Calculated properties

According to hybrid DFT (HSE06), Zn₆HgGe₇F₄₂ (space group R3̄) has a calculated bandgap energy of 6.1 eV.
At the DFT (r2SCAN) level, the (001) surface of Ni2Pt (space group I4/mmm) (slab: large) shows a H₂O adsorption energy (r2SCAN) of -0.44 eV, a NH₃ adsorption energy (r2SCAN) of -1.08 eV and a r2SCAN adsorption energy difference (H₂O minus NH₃) of 0.64 eV.
At the HSE06+D3 level, Ba2AsF (space group P21/c) shows a formation energy from the elements of -2.4 eV per atom.
At the r²SCAN+rVV10 level, the (112) surface of GaGe2Bi (space group I-42d) shows an E_surf of 0.7 J/m².
According to DD-RSH-CAM with spin-orbit coupling, Al₂AgNaF₈ (space group Amm2) has a calculated excess of the smallest direct bandgap over the fundamental bandgap at the DD-RSH-CAM level of 0.00 eV.
According to DFT (r2SCAN), the (114) face of Ga₂Rh₂Ca (space group I4/mmm) has a work function of 3.4 eV.
According to DFT (r2SCAN), Ru₂Ni₁₃Y₃ (space group Cmmm) has a shear modulus of 72 GPa and an E of 187 GPa.
At the r²SCANh level, Ag8PbMg16CdGa6S32 (space group P-42m) shows a net spin moment of 0.0 μ_B/atom.
According to r²SCAN0, Mo₂TiInO₆ (space group Amm2) has a highest magnetic moment on any atom of 0.20 μ_B and a μ_0M_s of 0.08 T.
According to DFT (r2SCAN), AgY₂KO₄ (space group P3̄m1) has a splitting between the top two valence bands at the VBM of 0.76 eV, a minimum splitting between the top two valence bands near the VBM of 0.58 eV and a splitting between the spin-up and spin-down valence band maxima of 0.00 eV.
According to r²SCAN+rVV10, YbTe (space group Fm-3m) has a crystallographic density Dx of 8.27 g/cc, a formation energy ΔEcp relative to the most competing phases of -224 meV/atom, a cohesive energy Ec of 4.21 eV per atom and a DOS at the Fermi level of 0.44 per eV per atom.
According to DFT (r2SCAN), Be2GaPN4 (space group Pmn21) has an atomic volume of 9 Å³ per atom.